Crystal	Case	Functional	Remark	Initial-state O 1s binding-energy shift (relative to its element's mean in the defect-free film) [eV]	Initial-state O 1s binding-energy shift (relative to the same atom without the defect) [eV]
amorphous oxide of In and Ga in the atomic ratio 1:5	O atom (bonded to 3 Ga; 2.43 Å from the defect) at an O vacancy holding one H (charge -1; as H on metal; the missing O was bonded to 3 Ga; nearest metals Ga at 1.8 Å, Ga at 1.8 Å, Ga at 2.6 Å, Ga at 3.4 Å and Ga at 3.5 Å)	r²SCAN	not checked against measurements; a learned potential made the glass; metals trap two of the electrons, and in HSE06 such forms are almost never as stable as charge +1; includes a lasting rearrangement of the glass; without the cell's charged background, about 0.2 eV higher per unit of positive charge; with the core hole its sign may differ	0.21	0.38
amorphous oxide of In and Ga in the atomic ratio 2:1	O atom (bonded to 1 In and 2 Ga; 2.41 Å from the defect) at an O vacancy holding one H (charge -1; as H on metal; the missing O was bonded to 1 In and 2 Ga; nearest metals In at 1.5 Å, Ga at 2.1 Å, Ga at 2.1 Å, In at 3.2 Å and Ga at 3.4 Å)	r²SCAN	not checked against measurements; a learned potential made the glass; the structure isn't a minimum in HSE06; it may ionize in a larger cell; metals trap two of the electrons, and in HSE06 such forms are almost never as stable as charge +1; without the cell's charged background, about 0.2 eV higher per unit of positive charge; with the core hole its sign may differ	-0.02	-0.28
amorphous In-Ga-Zn oxide (In:Ga:Zn = 1:1:2)	O atom (bonded to 2 In and 2 Zn; 3.87 Å from the defect) at interstitial H (charge +1; as a hydroxyl; nearest metals Ga at 2.4 Å, Zn at 2.5 Å, Ga at 2.7 Å, Zn at 2.8 Å and In at 2.9 Å)	r²SCAN	not checked against measurements; a learned potential made the glass; without the cell's charged background, about 0.2 eV higher per unit of positive charge; with the core hole its sign may differ	0.17	0.09
amorphous oxide of Ga and Zn in the atomic ratio 5:1	O atom (bonded to 3 Ga; 3.75 Å from the defect) at an O vacancy (charge 0; the missing O was bonded to 2 Ga and 1 Zn; nearest metals Ga at 1.6 Å, Ga at 1.7 Å, Zn at 2.6 Å, Ga at 3.0 Å and Ga at 3.3 Å)	r²SCAN	not checked against measurements; a learned potential made the glass; with the core hole its sign may differ	0.59	0.00